Calculations on a Si atom (in C6H16NSi; bonded to 2 H and N, and to N of the surface) of reacted SiH3(NiPr2) (split into C6H16NSi (on Ga and N) and H (on Ga)) on pristine GaN(10-10) (coverage = 1.01/nm2) with r2SCAN+rVV10 (remark: other products may be lower) yield a bond length Si-H of 1.47 Å, a bond length Si-N of 1.84 Å, a bond length Si-N (to the surface) of 1.73 Å and a height above the adsorbate-free surface's top heavy atom of 1.7 Å.
Calculations on a surface Si atom (bonded to H, Si and Ge, and to O of the adsorbate; level with the adsorbate-free surface's top heavy atom) beside reacted tBuOH (split into C4H9O (on Si) and H (on Ge)) on Si₀.₅Ge₀.₅(100)-2×1 with 1 ML of H (one on every dimer atom) (coverage = 0.82/nm2) with r2SCAN+rVV10 (remark: one random arrangement of the alloy; other products may be lower) yield a bond length Si-H of 1.50 Å, a bond length Si-Si of 2.36 Å, a bond length Si-Ge of 2.40 Å and a bond length Si-O (to the adsorbate) of 1.64 Å.